Calculated properties

1. CuMg2GaSe4 [I-42m], interstitial H, in the growth that favours it most: r2SCAN with HSE06 band edges (remark: further charges may be stable) formation energy with Fermi level in mid gap 1.71 eV